With DD-PBE0 on HSE06 geometries, we obtain for a silicon–fluorine defect pair (Si$_\text{Hf}$–F$_\text{O}$) in monoclinic HfO$_2$ (charge 0, spin 1/2, on the O site with 3 Hf at a mean 2.08 Å, about C1 symmetry, nucleus: O with 3 Hf at 2.09 to 2.16 Å, 2.49 Å from the atom with the most spin) (remark: the sign means little, as η is near 1) an e²qQ/h for ¹⁷O of 0.45 MHz.
Calculations on a zinc–hafnium defect pair (Zn$_\text{Al}$–Hf$_\text{Al}$) in sapphire (Al$_2$O$_3$) (charge +1, spin 1/2, about C1 symmetry, nucleus: O with 2 Al at 1.86 to 1.88 Å, 1 Hf at 2.09 Å and 1 Zn at 2.12 Å, 3.99 Å from the atom with the most spin) with r2SCAN on HSE06 geometries (remark: HSE06, which gave the structure, may spread the hole too far) yield an e²qQ/h for ¹⁷O of 2.86 MHz and a net spin within the atom's Voronoi cell of 0.117 electrons.
Calculations on La on Zr's site next to a vacancy of O in HfZrO4 (space group Pc) (polar orthorhombic phase, Hf and Zr in alternate (001) planes, charge 0, spin 1/2, on the O site with 1 Hf and 2 Zr at a mean 2.11 Å, about C1 symmetry, nucleus: O with 2 Hf at 2.05 to 2.13 Å and 1 Zr at 2.17 Å, 2.13 Å from the atom with the most spin) with r2SCAN on HSE06 geometries yield an e²qQ/h for ¹⁷O of 2.19 MHz and a net spin within the atom's Voronoi cell of 0.033 electrons.